DFT results

| Compound | System | Functional | Remark | Packing density with the lowest energy per molecule (out of 3.19 and 3.99) [molecules/nm²] |
|---|---|---|---|---|
| unmodified RuAl (110) surface | ordered monolayer of the phosphonic acid C4H11O3P (R-PO(OH)2 → RPO3H* + ½ H2, R = butyl) | BEEF-vdW on rev-vdW-DF2 geometries | this kind of calculation missed its lab check; r2SCAN+rVV10's magnetism here may be an artefact | 3.19 |